Computed values

Sr4MgTe5 (I4/mmm) by DFT (PBEsol) -> E_f -1.51 eV atom⁻¹
Zn₂SiO₄-III (Pnma), [001], [010] shear strain component = +1.5% by DFT (PBEsol) (remark: without LO-TO splitting) -> maximum zone-center phonon frequency (no LO-TO splitting) 998 cm⁻¹
Ca4ZnHg3As4 (P1) by DFT (PBEsol) (remark: doubtful: the gap is so narrow that the bands may be inverted) -> m_h* (harmonic average over directions) 0.391 m0
alpha-SnS (Pnma), -2.25% strain along the [010] axis, no transverse cell relaxation by r2SCAN meta-GGA (remark: without LO-TO splitting) -> maximum zone-center phonon frequency (no LO-TO splitting) 294 cm⁻¹
trigonal ordered Ga₀.₂₅Al₀.₇₅N (P3m1), +1.5% strain along the [0001] axis, no transverse cell relaxation by r2SCAN meta-GGA -> elastic strain energy 2.827 meV atom⁻¹, σ (uniaxial, tension positive) 5.871 GPa
trigonal InAl₂N₃ (indium aluminum nitride) (P3m1), +2.25% biaxial (10-10) strain at constant perpendicular cell length by PET-OMat-S (machine-learned potential) -> elastic strain energy 14.52 meV atom⁻¹, half-trace of the in-plane stress tensor (compression negative) 8.028 GPa
tetragonal GaPSe₄ (P-42c) by PET-OMat-S+D3(BJ) (machine-learned potential) (remark: doubtful: it relaxed to a cell whose proportions differ from the given one's by over 8%) -> E_f -0.24 eV atom⁻¹
rhombohedral Li₂MgZnN₂ (lithium magnesium zinc nitride) (R3m) by DFT (PBEsol) -> E_f -0.54 eV atom⁻¹
orthorhombic In₂Ga₂P₃Sb (Amm2) by PET-MAD-S 1.6 (machine-learned potential) -> Debye temperature from elastic constants 295.6 K
tetragonal intermetallic InSc₂Zr (P4/mmm) by PET-MAD-S 1.6 (machine-learned potential) -> bulk modulus K 63 GPa
trigonal PdO₂ (palladium oxide) (P-3m1) by r2SCAN+D3(BJ) (remark: without LO-TO splitting) -> maximum zone-center phonon frequency (no LO-TO splitting) 595 cm⁻¹
tetragonal ordered MgS₀.₈Te₀.₂ (I-4m2), -1% equibiaxial strain in (001) by r2SCAN meta-GGA (remark: without LO-TO splitting) -> maximum zone-center phonon frequency (no LO-TO splitting) 397 cm⁻¹
AgLa2Y (I-4m2) by HSE06 hybrid DFT (remark: without LO-TO splitting) -> maximum zone-center phonon frequency (no LO-TO splitting) 120 cm⁻¹
rhombohedral AgTaCl₆ (silver tantalum chloride) (R-3), +0.75% equibiaxial strain in (0001) by r2SCAN meta-GGA -> atomic volume 25.4 Å³/atom
tetragonal YLu₃Co₄C₄ (yttrium lutetium cobalt carbide) (I-42m) by HSE06 hybrid DFT -> average DOS within approximately ±0.4 eV of the Fermi level 0.297 states/eV per atom, degree of spin polarisation around E_F -30.86 %, largest local magnetic moment (spin contribution) 2.012 μ_B
TiSiC2 (P-4m2), +0.8% uniaxial strain along [100] by DFT (PBEsol) (remark: without LO-TO splitting) -> maximum zone-center phonon frequency (no LO-TO splitting) 756 cm⁻¹
tetragonal intermetallic PdNiSn₄ (P4/mmm), external pressure of 6 GPa by DFT (PBEsol) -> lowest optical phonon frequency at Γ (imaginary shown as negative) 82.63 cm⁻¹
rhombohedral Al₇P₂Sb₅ (R3m) by DFT (PBEsol) -> atomic volume 26.5 Å³/atom
cubic intermetallic ZrRuIrAl (F-43m) by PBEsol+DMFT -> largest paramagnetic-state d-shell local moment at long times 0.000 μ_B, largest instantaneous d-shell magnetic moment 1.415 μ_B
tetragonal HfFeNiSi₂ (hafnium iron nickel silicide) (I-4m2) by N12-SX -> theoretical band gap 0.00 eV
tetragonal NaAlSnS₄ (sodium aluminum tin sulfide) (I-4) by HSE06 hybrid DFT -> lowest optical phonon frequency at Γ (imaginary shown as negative) 88.21 cm⁻¹
hexagonal Ti₄AsInN₂ (P-6m2) by PET-OMat-S (machine-learned potential) -> polycrystalline shear modulus in the Voigt-Reuss-Hill approximation 82.95 GPa, Young's modulus (Voigt–Reuss–Hill average) 209.4 GPa, C11 231.8 GPa, C12 83.06 GPa, C13 111.3 GPa, C33 254.1 GPa
hexagonal CaO (calcium oxide) (P6₃mc) by r2SCAN meta-GGA -> ρ_calc 2.640 g/cm3, average nearest-neighbor distance ⟨d_NN⟩ 2.249 Å, unit-cell parameter a 3.733 Å, lattice parameter c 11.69 Å, mean distance between the Ca site and its first-shell neighbors 2.402 Å; vs measured: CaO (lime, cubic, Fm-3m): density 3.32 g/cm³
rhombohedral ordered ZnS₀.₂Te₀.₈ (R3m), [11-20], [0001] shear strain component = +3.38% by PET-MAD-S 1.6 (machine-learned potential) (remark: without LO-TO splitting) -> maximum zone-center phonon frequency (no LO-TO splitting) 304 cm⁻¹